Task: estimate the rev-vdW-DF2 result for the reaction Ti(cyclo[CCHCHCHCH])* → Ti* + cyclo[CCHCHCHCH]* on Si-terminated C54-TiSi2(111) precovered with 8.8 Si per nm² (1.36 nm² cell) (remark: this method missed its lab check on clean surfaces' barriers; the surface itself rearranges; the saddle is mainly another motion than the bond's breaking).
Answer: energy barrier for the surface reaction from the adsorbed initial state 2.89 eV, reverse barrier height, E<sub>b</sub>,rev, from products at infinite separation on the surface 0.92 eV and transition-state energy relative to that on the clean surface, both referenced to the gas phase -0.14 eV

Task: estimate the RPBE//rev-vdW-DF2 result for the reaction SiFI3* → SiFI2* + I* on Si-terminated NiSi2(111) (remark: the saddle is mainly another motion than the bond's breaking; the reactant is unbound in this method, so this means little).
Answer: energy barrier for the surface reaction from the adsorbed initial state 0.39 eV